Simulation summary

Task: estimate the HSE06 result for a Sc dopant on a Hf site paired with a Cu interstitial defect in monoclinic hafnium dioxide (charge -1, spin 1/2, about C1 symmetry, nucleus: O with 4 Hf at 2.12 to 2.30 Å, 2.9 Å from the atom with the most spin) (remark: this charge is never the stable one).
Answer: oxygen-17 hyperfine interaction tensor eigenvalue closest to zero -7.32 MHz, principal component of A(¹⁷O) with the second-largest magnitude -7.50 MHz, ¹⁷O HFC principal value A_ii (greatest in magnitude) -29.9 MHz and core contribution to the ¹⁷O Fermi contact term 5.54 MHz